Simulation summary

Zr4MoCN4 (space group Imm2) / r2SCAN / DOS within ~0.2 eV of EF: 0.349 states/eV per atom
Sc4IrAg2Zn (space group R-3m, #166), at 12 GPa / r2SCAN / DOS within ~0.2 eV of EF: 0.612 states/eV per atom
tetragonal YSi2, -0.5% biaxial strain in the (110) plane / MN12-SX / DOS within ~0.2 eV of EF: 0.326 states/eV per atom
MAX-phase Zr2InN, -1.6% biaxial strain in the (0001) plane / r2SCAN+rVV10 / DOS within ~0.2 eV of EF: 0.380 states/eV per atom / strain energy: 7.261 meV per atom / average in-plane stress (σxx + σyy)/2 (tensile > 0): -4.463 GPa
Co5CuAl4 (space group P4/mmm), on the lattice of Ir5CuAl4 / LDA / DOS within ~0.2 eV of EF: 0.858 states/eV per atom / degree of spin polarisation around EF: -46.19 % / maximum local spin moment: 0.631 μB
TaSi2 (space group C2/m, #12), on the lattice of TaAs2 / revTPSS / DOS within ~0.2 eV of EF: 0.506 states/eV per atom
BaAgCuAs2 (space group P4/nmm, #129) / r2SCAN+rVV10+SOC / DOS within ~0.2 eV of EF: 0.420 states/eV per atom
ZrCu2Ga (space group P63/mmc, #194) / PBEsol / DOS within ~0.2 eV of EF: 0.438 states/eV per atom
La2Zn2Cu (space group C2/m, #12) / PBEsol+SOC / DOS within ~0.2 eV of EF: 0.800 states/eV per atom
Zr6FeAl2 (space group P-62m, #189) / SOGGA / DOS within ~0.2 eV of EF: 1.087 states/eV per atom
Li7Cu (space group Fmmm) / PBEsol / DOS within ~0.2 eV of EF: 0.442 states/eV per atom / isotropic shear modulus μ (Hill approximation): 6.41 GPa / aggregate Young's modulus Y (VRH): 17.33 GPa / Poisson's ratio (Voigt–Reuss–Hill average): 0.352 / longitudinal sound velocity vl (polycrystalline): 4.526 km/s / polycrystalline transverse sound velocity: 2.164 km/s
V2C (space group I4/mcm, #140), on the lattice of V2B / WC / DOS within ~0.2 eV of EF: 0.565 states/eV per atom